Simulation summary

Pd2AuZn3 in P4/mmm (under 2.5 GPa pressure) was studied in r2SCAN, where its volume strain ε_V equals -1.594 %. Within r2SCAN, InSbO3 in R3m (under 1.5 GPa pressure) is found to have a volume strain ε_V of -1.856 %. Na3Sr3AsSb2 in P-62m (at 3 GPa) was studied in r2SCAN, where its volume strain ε_V equals -7.439 %. ordered Sc0.5Al0.5N in P-4m2 (under 3 GPa pressure) was studied in PBEsol, where its volume strain ε_V equals -1.697 %. ordered Mg0.6Zn0.4O in R-3m (under 2 GPa pressure) was studied in r2SCAN, where its volume strain ε_V equals -1.087 %. r-boron nitride (under 1.5 GPa pressure) was studied in r2SCAN+rVV10, where its volume strain ε_V equals -3.271 %. Within HSE06, 4H-zinc sulfide (under 5 GPa pressure) (remark: doubtful: the cell may not be fully relaxed) is found to have a volume strain ε_V of -6.109 %. K2Mg2Si2O7 in P-31m (under 4.5 GPa pressure) was studied in HSE06, where its volume strain ε_V equals -3.448 %. MgCdS2 in R3m (at 6 GPa) was studied in r2SCAN, where its volume strain ε_V equals -7.977 %. Within r2SCAN, LaLuZrGa2 in I-4m2 (under 4 GPa pressure) is found to have a volume strain ε_V of -5.085 %. Within r2SCAN, MgSnTe2 in R-3m (under 1.5 GPa pressure) is found to have a volume strain ε_V of -2.972 %. NaCaAt3 in P63/mmc (at 2 GPa) was studied in r2SCAN, where its volume strain ε_V equals -12.46 %. Within r2SCAN+D3(BJ), BSe in R-3m (at 1.5 GPa) is found to have a volume strain ε_V of -3.727 %. Al3As2Sb in I-4m2 (at 2 GPa) was studied in r2SCAN, where its volume strain ε_V equals -2.727 %. MgCN2 (magnesium cyanamide) in P6_3/mmc (under 4.5 GPa pressure) was studied in r2SCAN, where its volume strain ε_V equals -4.085 %. FeGe2 (iron digermanide) in I4/mcm (under 9 GPa pressure) was studied in r2SCAN, where its volume strain ε_V equals -6.950 %. Within r2SCAN, Ta3AlC2 in P63/mmc (at 4 GPa) is found to have a volume strain ε_V of -1.628 %. Within r2SCAN, Ga2AlN3 in P3m1 (under 20 GPa pressure) is found to have a volume strain ε_V of -8.020 %. Within HSE06, CuAuCdGeS3Te in P1 (at 4 GPa) is found to have a volume strain ε_V of -6.484 %. CdZn2S2Se in I-4m2 (at 3 GPa) was studied in r2SCAN, where its volume strain ε_V equals -3.986 %. Within r2SCAN, ScNb2Mn3 in P4/mmm (under 2 GPa pressure) (remark: doubtful: the cells may be in different spin or electronic states, so their differences needn't come from the stated change) is found to have a volume strain ε_V of -1.422 %. Within r2SCAN, Ga4PAsSb2 in R3m (at 1.5 GPa) is found to have a volume strain ε_V of -2.247 %. HfMoS3Te in P3m1 (under 1 GPa pressure) was studied in r2SCAN+D3(BJ), where its volume strain ε_V equals -2.416 %. PdAu2Zn2 in R-3m (under 4.5 GPa pressure) was studied in r2SCAN, where its volume strain ε_V equals -2.966 %. Al4CN2O in I-42m (under 3 GPa pressure) was studied in r2SCAN, where its volume strain ε_V equals -1.531 %. Within r2SCAN, ThCr2Si2-type LaCo2P2 (under 6 GPa pressure) is found to have a volume strain ε_V of -4.578 %. MgCu2GeTe4 in I-42m (under 6 GPa pressure) was studied in r2SCAN, where its volume strain ε_V equals -9.128 %. HfRu2B2 in I4/mmm (at 12 GPa) was studied in r2SCAN, where its volume strain ε_V equals -4.162 %. CdZn2Se3 in P3m1 (under 4.5 GPa pressure) was studied in HSE06, where its volume strain ε_V equals -6.594 %. Hf2GaSb3 in P-4m2 (under 1.5 GPa pressure) was studied in r2SCAN, where its volume strain ε_V equals -1.435 %. Within HSE06, ordered Cd0.5Hg0.5S in R3m (under 4.5 GPa pressure) is found to have a volume strain ε_V of -6.311 %. Within r2SCAN, ordered Mn2FeGe0.5Si0.5 in P-4m2 (under 4 GPa pressure) (remark: doubtful) is found to have a volume strain ε_V of -3.089 %.